Simulation summary

amorphous phase of In-Ga-Zn-O with 3:1:2 cation stoichiometry, In atom (neighbours O at 2.08, 2.17, 2.18, 2.24 and 2.26 Å; H at 1.96 Å; nearest metal In at 3.16 Å; 1.96 Å from the defect) at an O vacancy holding two H (charge +2; as one H on metal and a hydroxyl; the missing O was bonded to 4 In; nearest metals In at 2.1 Å, In at 2.3 Å, In at 2.3 Å, In at 2.6 Å and Ga at 3.5 Å); LAK ΔSCF on r2SCAN geometries (remark: not checked against measurements; a learned potential made the glass; without the cell's charged background, about 0.2 eV higher per unit of positive charge); E_B(In 3d) − ⟨E_B(In 3d, defect-free film)⟩ -0.10 eV
overlayer of Al2O3 on (001)-oriented GaSb terminated by gallium atoms, O atom (bonded to 3 Al at 1.74 to 2.00 Å; 5.4 Å into the amorphous Al2O3 from the interface) in a stack; HSE06 (remark: one small model of the interface); IAO-derived net atomic charge q(O) in the ground state -0.89 e
first intermediate in the aqueous oxidation of the Si-Ge bond of SiF3-Ge(GeH3)3 (a cluster model of SiGe) by peracetic acid, 3 further explicit waters, etchant at 1 mol/L, multistep oxidation; at this point: adduct; B3LYP-D4/C-PCM; length of the Si–Ge bond to the leaving group 2.407 Å; new-bond length d(Si–O) 1.816 Å; angle θ between the newly formed bond and the bond to the leaving group (LG) 85 deg
clean NiSi(010) (Pnma setting, b the shortest axis), Cl atom (bonded to Ga) of intact adsorbed GaCl3, 0.89 nm⁻² coverage; RPBE ΔSCF on r2SCAN+rVV10 geometries (remark: its lab check passed, but had no case like this; the thin slab distorts; the surface is metastable, as it has a lower form; partly dissociated, with a bond stretched by over 18%; at best metastable, as a reacted form is lower; a charge-transfer final state, so the main line may lie higher); Cl 2p3/2 binding energy (referenced to the Fermi level, calibrated to one measured line) 198.54 eV
AlN, Ge-Ge pair (Ge_{Al}–Ge_{Al}), charge state 0; r2SCAN; net atomic charge from Bader analysis for one N atom 1.7 Å from the center of the defect -2.11 e; net atomic charge from Bader analysis for one N atom 2.3 Å from the center of the defect -2.20 e; N Bader charge (mean of 2 atoms, 2.4 Å from defect centre) -2.15 e; net atomic charge from Bader analysis for one Al atom 2.7 Å from the center of the defect 2.41 e; N Bader charge (mean of 2 atoms, 3.2 Å from defect centre) -2.20 e; net atomic charge from Bader analysis for one N atom 3.3 Å from the center of the defect -2.16 e
amorphous In-Zn mixed oxide with a molar In-to-Zn ratio of 1:5, Zn atom (bonded to 4 O at 1.99 to 2.11 Å), no defects, quench #5; r2SCAN (remark: such values missed their lab check; a learned potential made the glass); ⁶⁷Zn quadrupolar coupling constant C_Q 34.0 MHz; electric field gradient asymmetry parameter 0.32
C-type O3Sc2, Sc-site Zr (Zr_{Sc}), Sc site type: 6 × O at mean 2.12 Å, spin polarization 1 μB at q = 0 and 0 μB at q = -1; DD-r2SCAN (remark: one charge is never the lowest (negative U); such values missed their lab check); reorganisation energy λ for q = 0, starting at the q = -1 equilibrium geometry 1.08 eV; Huang–Rhys factor for lattice relaxation after the charge-state change -1 → 0, evaluated in charge state 0 23; effective harmonic phonon energy of the q = 0 potential energy curve in the 0/-1 configuration coordinate diagram 41 meV; reorganisation energy λ for q = -1, starting at the q = 0 equilibrium geometry 0.97 eV; Huang–Rhys factor for lattice relaxation after the charge-state change 0 → -1, evaluated in charge state -1 20; effective harmonic phonon energy of the q = -1 potential energy curve in the 0/-1 configuration coordinate diagram 40 meV
pristine NiAl(110), ordered monolayer of the carboxylic acid C9H18O2 (R-COOH → RCOO* + ½ H2, R = octyl), surface density 4.33 molecules per nm², 1 in each cell; BEEF-vdW on rev-vdW-DF2 geometries (remark: this kind of calculation missed its lab check; such changes were mostly too negative); work-function modification Δϕ due to the coating -1.74 eV
amorphous SiO2 with 4.1 OH groups/nm², N atom (in C2H8NSi; bonded to H, C and Si; accepting an H bond from O) of the adsorbed product of the step O-SiH2(NEt2)* → O-SiH2(NHEt)* + CH2=CH2 (earlier: SiH2(NEt2)2 binds at O-H and loses NEt2 as HNEt2), 0.69 nm⁻² coverage; PBEsol ΔSCF on r2SCAN+rVV10 geometries (remark: not checked against measurements; one small patch, and a learned potential made the glass; the surface is metastable, as it has a lower form; the product may have lower forms); core-level N 1s binding-energy shift relative to N bonded to 2 C and Si in gaseous SiH2(NEt2)2 0.84 eV
bare Au(111) surface, ordered monolayer of the phosphonic acid C11H23O3P (R-PO(OH)2 → RPO3H* + ½ H2, R = undec-10-enyl), surface density 4.58 molecules per nm², 1 in each cell; BEEF-vdW on rev-vdW-DF2 geometries (remark: this kind of calculation missed its lab check; such changes were mostly too negative; without the herringbone reconstruction); work-function modification Δϕ due to the coating -0.59 eV
NZr in Fm-3m, random substitution of zirconium by molybdenum, Zr-site fraction 24%, overall site fraction 12.0/100; r2SCAN on PBEsol geometries; approximate percentage of the projected density of states at E_F on Zr atoms 44 %; approximate percentage of the projected density of states at E_F on N atoms 15 %; approximate percentage of the projected density of states at E_F on Mo atoms 41 %
clean Ir(111) surface, band of the antisymmetric Co-C stretch of CH bonded to two C and Co (2 modes per cell) at the reacting site after the step CoCp(CO)2 → Co(C5H5)(CO)* + CO*, 1.0 nm² supercell; r2SCAN+rVV10 (remark: the product may have lower forms); mean bond distance of the stretching bonds 2.076 Å; longitudinal interatomic force constant (Cartesian IFC) of the bond 4.9 eV/Å²; share of the assigned vibration in the band 68 %